Calculated properties

Within r²SCAN+rVV10, Sc6TeSe3 (space group P21/m) is found to have an elongation of the equilibrium crystal shape of 1.07, a flatness of the equilibrium crystal habit of 1, a largest {hkl} Wulff area fraction of 16 %, a Wulff-shape surface energy Σγ_hkl A_hkl/ΣA_hkl of 0.94 J m-2, a 5 nm particle formation energy of -1.145 eV atom⁻¹ and an ECS sphericity of 0.93.

Hf4CN (space group I41md, #109) was studied in r2SCAN meta-GGA, where its elongation of the equilibrium crystal shape equals 1.01, its flatness of the equilibrium crystal habit equals 1, its largest {hkl} Wulff area fraction equals 53 %, its Wulff-shape surface energy Σγ_hkl A_hkl/ΣA_hkl equals 2.32 J m-2, its 5 nm particle formation energy equals -0.750 eV atom⁻¹ and its ECS sphericity equals 0.94.

Within r²SCAN+rVV10, GaBaGe (space group P63/mmc, #194) is found to have an elongation of the equilibrium crystal shape of 1.06, a flatness of the equilibrium crystal habit of 1, a largest {hkl} Wulff area fraction of 96 %, a Wulff-shape surface energy Σγ_hkl A_hkl/ΣA_hkl of 0.66 J m-2, a 5 nm particle formation energy of -0.515 eV atom⁻¹ and an ECS sphericity of 0.90.

Within r2SCAN meta-GGA, GaHf4N2 (space group Cmcm, #63) is found to have an elongation of the equilibrium crystal shape of 1.09, a flatness of the equilibrium crystal habit of 1.03, a largest {hkl} Wulff area fraction of 45 %, a Wulff-shape surface energy Σγ_hkl A_hkl/ΣA_hkl of 1.93 J m-2, a 5 nm particle formation energy of -1.068 eV atom⁻¹ and an ECS sphericity of 0.91.

Within r²SCAN+rVV10, BaCa2Ga2Al3 (space group P63/mmc) is found to have an elongation of the equilibrium crystal shape of 1, a flatness of the equilibrium crystal habit of 1.043, a largest {hkl} Wulff area fraction of 26 %, a Wulff-shape surface energy Σγ_hkl A_hkl/ΣA_hkl of 0.93 J m-2, a 5 nm particle formation energy of -0.304 eV atom⁻¹ and an ECS sphericity of 0.96.

SrSiF6 (space group R-3m) was studied in r²SCAN+rVV10, where its elongation of the equilibrium crystal shape equals 1.7, its flatness of the equilibrium crystal habit equals 1, its largest {hkl} Wulff area fraction equals 72 %, its Wulff-shape surface energy Σγ_hkl A_hkl/ΣA_hkl equals 0.53 J m-2, its 5 nm particle formation energy equals -3.811 eV atom⁻¹ and its ECS sphericity equals 0.87.

Within r2SCAN meta-GGA, Ti3N (space group R-3c) is found to have an elongation of the equilibrium crystal shape of 1.1, a flatness of the equilibrium crystal habit of 1, a Wulff-shape surface energy Σγ_hkl A_hkl/ΣA_hkl of 2.315 J m-2, a 5 nm particle formation energy of -0.816 eV atom⁻¹ and an ECS sphericity of 0.96.

Within r2SCAN meta-GGA, PtZrSi (space group Pnma, #62) is found to have an elongation of the equilibrium crystal shape of 1.03, a flatness of the equilibrium crystal habit of 1.04, a largest {hkl} Wulff area fraction of 30 %, a Wulff-shape surface energy Σγ_hkl A_hkl/ΣA_hkl of 2.031 J m-2, a 5 nm particle formation energy of -0.972 eV atom⁻¹ and an ECS sphericity of 0.94.

Within r²SCAN+rVV10, Pb2InSb (space group I-42d, #122) (remark: with most of the surface rearranged) is found to have an elongation of the equilibrium crystal shape of 1.05 and a flatness of the equilibrium crystal habit of 1.

HfSc4N5 (space group Immm, #71) was studied in r2SCAN meta-GGA, where its elongation of the equilibrium crystal shape equals 1, its flatness of the equilibrium crystal habit equals 1, its Wulff-shape surface energy Σγ_hkl A_hkl/ΣA_hkl equals 1.467 J m-2, its 5 nm particle formation energy equals -2.030 eV atom⁻¹ and its ECS sphericity equals 0.81.

Ba3Bi2O (space group Cmcm) was studied in r²SCAN+rVV10, where its elongation of the equilibrium crystal shape equals 1.05, its flatness of the equilibrium crystal habit equals 1.231, its largest {hkl} Wulff area fraction equals 26 %, its Wulff-shape surface energy Σγ_hkl A_hkl/ΣA_hkl equals 0.55 J m-2, its 5 nm particle formation energy equals -1.505 eV atom⁻¹ and its ECS sphericity equals 0.95.

CaMg2N2 (calcium magnesium nitride) (space group P-3m1, #164) was studied in r2SCAN meta-GGA, where its elongation of the equilibrium crystal shape equals 1, its flatness of the equilibrium crystal habit equals 1.18, its largest {hkl} Wulff area fraction equals 78 %, its Wulff-shape surface energy Σγ_hkl A_hkl/ΣA_hkl equals 1.02 J m-2, its 5 nm particle formation energy equals -0.861 eV atom⁻¹ and its ECS sphericity equals 0.843.